First-principles data

Calculations on I hopping between interstitial positions in tungsten (Pm$\bar{3}$n, #223) (at the highest saddle for diffusion in three dimensions, I next to 10 W, host W displaced off the lattice sites) with r2SCAN meta-GGA (remark: rough, from a coarse k-mesh) yield a relaxation volume ΔV$_{rel}$ of 29.6 Å³.
With DD-r2SCAN, we obtain for the Hf$_{\mathrm{Al}}$–Mg$_{\mathrm{Al}}$ complex in 2H-aluminum nitride (in its lowest form at each charge) (remark: not checked against measurements) a relaxation volume of the defect with charge -1, electron chemical potential at the VBM of 14.1 Å³, a relaxation volume in charge state -1 with the Fermi level at the conduction band minimum of 7.1 Å³, a linear strain dependence of the formation energy under in-plane biaxial tension on (001), defect charge -1, Fermi level pinned at the valence band edge of -450 meV/%, a rate of change of the formation energy with uniaxial-stress tensile strain along [100], q = -1, Fermi energy at the valence band edge, lowest value over orientations of -162 meV/% and an upper limit over orientations of the formation energy vs. tensile strain slope, uniaxial stress along [100], charge -1, Fermi energy at the valence band edge of -157 meV/%.
With HSE06 hybrid DFT, we obtain for N on O's site next to Ti on In's site in bixbyite In2O3 (Ia-3) (in its lowest form at each charge) (remark: not checked against measurements) a relaxation volume of the defect with charge 0 of -6.6 Å³, a lower bound over defect orientations of the formation energy change per unit tensile biaxial strain in the (001) plane, defect charge 0 of 63 meV/%, a largest (most positive or least negative) strain derivative of the formation energy among defect orientations, (001) biaxial tension, q = 0 of 77 meV/%, a lowest slope of formation energy vs. tensile strain among defect orientations, uniaxial stress along [110], charge 0 of 17 meV/% and a strain derivative of the defect formation energy for uniaxial stress along [110] (tensile strain positive), charge state 0, maximum over defect orientations of 29 meV/%.
With HSE06 hybrid DFT, we obtain for N on O's site next to Si on Al's site in rhombohedral LaAlO3 (R-3c) (in its lowest form at each charge) (remark: rough, as the host's stress is far from linear; not checked against measurements) a relaxation volume of the defect with charge 0 of -2.9 Å³, a formation energy sensitivity to equibiaxial tensile strain in the (001) plane for the defect with charge 0, ∂E$_{form}$/∂ε of 70 meV/%, a lowest slope of formation energy vs. tensile strain among defect orientations, uniaxial stress along [100], charge 0 of -5 meV/% and a strain derivative of the defect formation energy for uniaxial stress along [100] (tensile strain positive), charge state 0, maximum over defect orientations of 53 meV/%.